HSE06 run on GaAlAg2S3Te (space group P1) finished: ΔE_mix vs. C2 Ag2Al2S3Te and C2 Ag2Ga2S3Te = 0.402 meV per atom